compound	space group	theory	volume per atom [Å³ per atom]
Ge4MoO11	P-1	r2SCAN meta-GGA	10
tetragonal LiBTe2	No. 122	HSE06 hybrid DFT	23